DFT results

compound & space group & system & functional & remark & result \\
\hline
actinium scandium antimonide AcScSb & I4/mmm & element: F & r2SCAN+rVV10 & - & average F binding energy at interstitial sites 6.05 eV/atom; volumetric swelling on fluorine uptake 4.3 %; fluorine atoms accommodated per host formula unit 1; energy above competing phases after full F insertion 27 meV atom⁻¹; avg. E_bind of F inserted into the host 6.05 eV \\
Y-Bi compound Y2Bi & I4/mmm & element: F & DFT-r2SCAN & - & average F binding energy at interstitial sites 5.27 eV/atom; volumetric swelling on fluorine uptake 16.8 %; fluorine atoms accommodated per host formula unit 1; energy above competing phases after full F insertion 198 meV atom⁻¹; avg. E_bind of F inserted into the host 5.27 eV \\
lanthanum scandium antimonide LaScSb & I4/mmm & element: F & r2SCAN+rVV10 & - & average F binding energy at interstitial sites 5.76 eV/atom; volumetric swelling on fluorine uptake 4.8 %; fluorine atoms accommodated per host formula unit 1; energy above competing phases after full F insertion 38 meV atom⁻¹; avg. E_bind of F inserted into the host 5.76 eV \\
promethium sulfide Pm4S3 & R-3m & element: F & r2SCAN+rVV10 & 4f levels left out & average F binding energy at interstitial sites 5.75 eV/atom; volumetric swelling on fluorine uptake 2.3 %; fluorine atoms accommodated per host formula unit 2; energy above competing phases after full F insertion 90 meV atom⁻¹; avg. E_bind of F inserted into the host 5.75 eV \\
calcium magnesium nitride Ca3MgN & P21/m & element: F & DFT-r2SCAN & - & average F binding energy at interstitial sites 6.19 eV/atom; volumetric swelling on fluorine uptake 5.3 %; fluorine atoms accommodated per host formula unit 1; energy above competing phases after full F insertion 83 meV atom⁻¹; avg. E_bind of F inserted into the host 6.19 eV \\
barium cadmium nitride Ba3CdN & P63/mmc & element: F & DFT-r2SCAN & - & average F binding energy at interstitial sites 5.63 eV/atom; volumetric swelling on fluorine uptake 5.4 %; fluorine atoms accommodated per host formula unit 2; energy above competing phases after full F insertion 140 meV atom⁻¹ \\